DFT results

| crystal | system | theory | remark | base-10 logarithm of the dilute-gas permeability P in mol/(m s Pa) at 200 °C, median across 5 cells | base-10 logarithm of the dilute-gas permeability P in mol/(m s Pa) at 400 °C, median across 5 cells |
|---|---|---|---|---|---|
| hydrogenated amorphous carbon (a-C:H) with 36% H (modelled as C96H54) | one HF molecule | transition-state theory on PBE0-D3(BJ) on r²SCAN+rVV10 geometries | not checked against measurements; the glass is a bond-switching model; uncertain by an order of magnitude or more; a real film may be far more permeable | -23.2 | -20.6 |